crystal; symmetry; system; experimental value; method; remark; result
C; Fd-3m; +2.25% shear strain between [001] and [110]; unstrained C (diamond, Fd-3m): highest zone-centre phonon = 1332 cm⁻¹ (single crystal, Raman); r²SCAN+D3(BJ)-ATM; without LO-TO splitting; maximum zone-center phonon frequency (no LO-TO splitting) 1359 cm⁻¹
SnHgSe2; R3m; -; -; hybrid DFT (HSE06); -; calculated VBM–CBM gap 0.63 eV